Calculations on Cl transfer to the surface (AlCl3* → AlCl2* + Cl*) on the Al-terminated Al3Ti(110) slab with a preadsorbed Ti layer of 17.9 atoms nm⁻² (surface cell area 1.4 nm²) with rev-vdW-DF2 (remark: the surface itself rearranges; the program warned about an electronic state) yield an Al-Cl bond length in the transition state (breaking bond) of 2.83 angstrom, a ν‡ (magnitude of the imaginary frequency, fixed slab) of 17 cm-1 and a ZPE correction to E$_a$,fwd of -0.01 eV.
Calculations on the Al(CH$_3$)$_2$Cl* → Al(CH$_3$)$_2$* + Cl* step on an Al$_3$Sc(111) slab with Al/Sc termination and 2.5 acac per nm² already adsorbed (2.03 nm² cell, acac: acetylacetonate) with rev-vdW-DF2 (remark: the barrier may be too high, as the path starts above the reactants' lowest state) yield an Al-Cl bond length in the transition state (breaking bond) of 3.50 angstrom, a ν‡ (magnitude of the imaginary frequency, fixed slab) of 18 cm-1, a net Bader charge on the adsorbate in the activated complex of -1.15 e and a ZPE correction to E$_a$,fwd of -0.01 eV.
Calculations on the reaction Al(CH3)2Cl* → Al(CH3)2* + Cl* on Al-terminated θ-CuAl2(001) precovered with 2.2 Me-amd per nm² (1.83 nm² cell, Me-amd: N,N'-dimethylacetamidinate) with rev-vdW-DF2 (remark: the layer has a lower arrangement that the search missed; counts from the reactant's rearranged layer; the top may be too high, as its layer is in a higher form than the reactant's) yield an Al-Cl bond length in the transition state (breaking bond) of 3.00 angstrom, a ν‡ (magnitude of the imaginary frequency, fixed slab) of 76 cm-1, a net Bader charge on the adsorbate in the activated complex of -0.83 e and a ZPE correction to E$_a$,fwd of -0.03 eV.